Computed values

1. In3PAs2 in P21, neutral As vacancy (site 1 of 2), 24-atom cell, from the pure elements: PET-OMat-S+D3(BJ) (machine-learned potential) defect formation energy 2.19 eV